| formula | space group | functional | modulus of rigidity (G) [GPa] | elastic modulus (E) [GPa] | Poisson ratio (ν) | ρ [g/cm³] | bulk modulus B [GPa] | universal anisotropy index A^U |
|---|---|---|---|---|---|---|---|---|
| MgTi4Ru5 | P4/mmm | r²SCAN | 99.2 | 254 | 0.28 | 8.23 | 193 | 0.33 |
| Au₄Sr₂Ge₃As | P-4m2, tetragonal | r²SCAN | 23.6 | 64.4 | 0.37 | 9.60 | 80.7 | 0.18 |
| BaIn11Ga | C2/m | r²SCAN | 7.5 | 21.2 | 0.41 | 6.82 | 37.3 | 0.68 |
| Nd4Mg3Co2 | P2/m | r²SCAN | 19.7 | 51.0 | 0.29 | 5.45 | 40.5 | 1.2 |
| Mg3ZnGa3 | C2/m | r²SCAN | 22.9 | 60.9 | 0.33 | 4.36 | 58.3 | 2.3 |
| GaY₅Se₄ | I4/m, tetragonal | r²SCAN | 47.6 | 118 | 0.24 | 5.64 | 75.2 | 0.95 |
| TiAu₃Te₄ | P-43m, cubic | r²SCAN+rVV10 | 12.6 | 32.6 | 0.30 | 8.26 | 27.0 | 0.00 |
| Ba5Co5O14 | C2 | r²SCAN+U | 54.6 | 140 | 0.28 | 6.06 | 107 | 0.34 |
| GaHfSbO6 | P42nm | r²SCAN | 107 | 276 | 0.29 | 7.55 | 213 | 1.2 |
| NbTiCAs | P6₃mc, hexagonal | r²SCAN | 135 | 330 | 0.22 | 6.86 | 199 | 0.26 |
| C₁₈H₁₄N₂O₄ | P-1, triclinic | r²SCAN+rVV10 | 8.7 | 22.7 | 0.30 | 1.55 | 13.1 | 32 |
| Sc3ZrO | Cm | r²SCAN | 48.8 | 124 | 0.27 | 4.19 | 89.9 | 0.11 |
| AuNaO₂ | Cmcm, orthorhombic | r²SCAN | 17.7 | 47.5 | 0.34 | 7.13 | 34.4 | 16 |
| MnCsSb | P4/nmm, tetragonal | r²SCAN+rVV10 | 14.1 | 35.0 | 0.24 | 5.16 | 22.2 | 1.0 |
| Sn₂MgAs₂ | R-3m, rhombohedral | r²SCAN+rVV10 | 32.9 | 82.4 | 0.25 | 5.76 | 54.6 | 0.42 |
| In₆LaBa₅ | Immm, orthorhombic | r²SCAN | 14.8 | 37.9 | 0.28 | 5.63 | 28.7 | 1.4 |